{"formula": "CuYO2", "sg": "#12", "xc": "DFT-PBEsol", "elastic constant C44 [GPa]": 13.40, "maximum zone-centre phonon frequency ω_max of the modelled cell [1/cm]": 674.4, "polycrystalline Poisson's ratio ν (Hill average)": 0.374}
{"formula": "Zn6TiO8", "sg": "Fm-3m", "xc": "PBEsol+U", "elastic constant C44 [GPa]": 75.30, "polycrystalline Poisson's ratio ν (Hill average)": 0.325, "longitudinal sound speed in the polycrystalline material [km/s]": 6.333, "aggregate shear-wave velocity V_S [km/s]": 3.227, "Debye temperature from elastic constants [K]": 493.7}